Compound	Space group	Case	Theory	Result
hexagonal Zn3Cu2Zr(11-20)	#191	-	r2SCAN meta-GGA	work function 4.27 eV
BiAlO4	I41md	-	r2SCAN meta-GGA	atomic volume 11.2 Å³/atom
In2Ti6N7	P63/mmc	(0001) surface	r2SCAN meta-GGA	surface energy γ 0.34 J m⁻²
monoclinic AlCsSe2	#15	-	HSE06 hybrid DFT	calculated band gap 3.77 eV
HgZn6O7	C2	-	DD-RSH-CAM with spin-orbit coupling	calculated band gap 3.37 eV
cubic SnPd6La	#225	-	DFT-LDA	atomic volume 16.2 Å³/atom
tetragonal SnMgNaKSe4	#82	-	r2SCAN+rVV10	shear elastic modulus 10 GPa; modulus of elasticity 26 GPa
rhombohedral In2Mg2Se5	#160	-	r2SCAN+rVV10	shear elastic modulus 18 GPa; modulus of elasticity 46 GPa